DFT results

According to DFT-r2SCAN, Rh6AlAg24GdF48 (space group P1, #1) (remark: the magnetic order is undecided) has a largest atomic magnetic moment of 6.83 μB, a magnetization of 0.07 T and a lowest energy among non-FM spin configurations, referenced to FM of 0.0 meV per magnetic atom. According to DFT-r2SCAN, MoNi6La5N18 (space group Cm, #8) (remark: the magnetic order is undecided) has a largest atomic magnetic moment of 0.27 μB, a magnetization of 0.03 T and a modulus of the electron spin polarization P(EF) of 8 %. At the r2SCAN+rVV10 level, Ga3Co11La6 (space group I-42m, #121) shows a largest atomic magnetic moment of 1.86 μB, a magnetization of 0.51 T, a modulus of the electron spin polarization P(EF) of 28 % and a lowest energy among non-FM spin configurations, referenced to FM of 7 meV per magnetic atom. At the DFT-HSE06 level, Ta4MnMgO12 (space group Cmmm, #65) shows a largest atomic magnetic moment of 4.20 μB, a magnetization of 0.00 T and a lowest energy among non-FM spin configurations, referenced to FM of -4 meV per magnetic atom. At the DFT-r2SCAN level, Ru6Nb7B8 (space group Immm, #71) (remark: the magnetic order is undecided) shows a largest atomic magnetic moment of 0.64 μB, a magnetization of 0.06 T, a modulus of the electron spin polarization P(EF) of 3 % and a lowest energy among non-FM spin configurations, referenced to FM of -3 meV per magnetic atom. According to DFT-r2SCAN, NiCr3Ru4B8O24 (space group R-3, #148) (remark: the magnetic order is undecided) has a largest atomic magnetic moment of 2.44 μB, a magnetization of 0.20 T, a modulus of the electron spin polarization P(EF) of 100 % and a lowest energy among non-FM spin configurations, referenced to FM of -33.4 meV per magnetic atom. At the DFT-r2SCAN level, Nb2V2N5 (space group I41/a) shows a largest atomic magnetic moment of 0.79 μB, a magnetization of 0.00 T, a modulus of the electron spin polarization P(EF) of 0.00 % and a lowest energy among non-FM spin configurations, referenced to FM of -41 meV per magnetic atom. At the DFT-r2SCAN level, Al3Pd17Fe10 (space group C2, #5) shows a largest atomic magnetic moment of 3.34 μB, a magnetization of 0.98 T, a modulus of the electron spin polarization P(EF) of 50 % and a lowest energy among non-FM spin configurations, referenced to FM of 33 meV per magnetic atom.